DFT results

PBE0@PBE predicts that monoclinic ordered Al0.25In0.5Ga0.25N (Cm, #8) has a calculated Eg (direct) of 2.327 eV.
rev-vdW-DF2 gives SnGeSeTe (Pmc21) a formation enthalpy of -0.26 eV per atom.
LDA predicts that Ti2C (Fd-3m) has a density of states within about 0.4 eV of the Fermi energy of 0.555 states/eV per atom.
SevenNet-0+D3(BJ) (machine-learned potential) predicts that orthorhombic BC2N (Pmm2, #25) (-2.25% biaxial strain in (100), no Poisson relaxation) (remark: without LO-TO splitting) has an ω_max(Γ) of 1183 1/cm.
PBE gives a freestanding sheet of Ti2ZrSe6 (remark: doubtful: it includes the strain energy of another functional's geometry) a formation enthalpy of -1.17 eV per atom.
rev-vdW-DF2 gives Sb (R-3m) (started as P21/m) (remark: doubtful) a density of states within about 0.4 eV of the Fermi energy of 0.471 states/eV per atom.
PBE predicts that MgAgAs-type TiPtGe (biaxial ε∥ = +1.6%, (001) plane) (remark: doubtful) has an average electron effective mass of 0.53 mₑ.
PBEsol gives Rh2O3(II)-type diindium trioxide a calculated Eg (direct) of 0.920 eV. Experimentally, In2O3 (cubic, Ia-3) has a band gap of 2.8 eV (direct).
revTPSS gives monoclinic TaW2N3 (Cm, #8) a calculated E_gap of 0.00 eV.
PBE predicts that orthorhombic CuS2 (copper disulphide) (Pnnm, #58) (+1% uniaxial deformation along [100]) has a density of states within about 0.2 eV of the Fermi energy of 0.446 states/eV per atom, a ΔE vs. the undeformed cell of 0.433 meV/atom and a tension-positive uniaxial stress of 0.948 GPa.
PET-MAD-S 1.6+D3(BJ) (machine-learned potential) gives cubic Ba2BiTaO6 (+1.5% uniaxial deformation along [001]) a minimum optical phonon frequency ω_min at the Γ point (imaginary modes negative) of -148.3 1/cm.
r2SCAN gives InLiO (C2/m) (at 2 GPa) a longest In bond length in the first coordination shell of 2.781 Å and a relative change in volume ΔV/V0 of -3.348 %.
LDA gives hexagonal KAu5 (P6/mmm, #191) a minimum optical phonon frequency ω_min at the Γ point (imaginary modes negative) of 62.96 1/cm.
r2SCAN predicts that rhombohedral GeBi2SeTe3 (R3m, #160) (remark: doubtful: it includes the strain energy of another functional's geometry) has a formation enthalpy of -0.23 eV per atom.
PBEsol predicts that orthorhombic ordered W0.5Mo0.5As0.5P0.5 (Pmm2, #25) (+4.5% uniaxial deformation along [010]) has a density of states within about 0.4 eV of the Fermi energy of 0.543 states/eV per atom.
PBE gives orthorhombic HfSi2O6 (C222, #21) a unit-cell edge length a of 5.211 Å, a b-axis lattice constant of 9.892 Å, a c lattice constant of 6.016 Å, a density of 3.541 g/cm^3, an average nearest-neighbor distance of 1.664 Å and a distance from silicon to the closest atom in its first coordination shell of 1.627 Å.
PBE predicts that orthorhombic ordered PtGe0.5Si0.5 (Pmn2_1, #31) (biaxial ε∥ = -1%, (010) plane) has a density of states within about 0.2 eV of the Fermi energy of 0.244 states/eV per atom, a ΔE vs. the undeformed cell of 2.174 meV/atom and a mean in-plane stress (negative in compression) of -2.127 GPa.
PBE+D3(BJ) gives Cd2SnZnO4 (Amm2) an incompressibility of 90 GPa.
PBE0 gives monoclinic ordered In0.5Ga0.5P0.5Sb0.25As0.25 (Cm, #8) a calculated E_gap of 1.26 eV.
optB88-vdW predicts that trigonal HfTi2N3 (P-3m1, #164) has a density of states within about 0.2 eV of the Fermi energy of 0.354 states/eV per atom.
GW (G₀W₀@PBE) predicts that monoclinic Ga5AlP6 (Cm, #8) has a calculated Eg (direct) of 2.228 eV.
PET-OMAD-S (machine-learned potential) gives Hf2CSn MAX phase (P6_3/mmc, #194) a cell volume per atom of 17.0 Å³/atom.
PET-OMAD-S (machine-learned potential) gives rhombohedral ordered GeS0.5Se0.5 (R-3m, #166) a cell volume per atom of 20.2 Å³/atom.
PBE predicts that paraelectric lithium metatantalate (at p = 8 GPa) has a hole conductivity effective mass (directional harmonic mean) of 0.733 mₑ.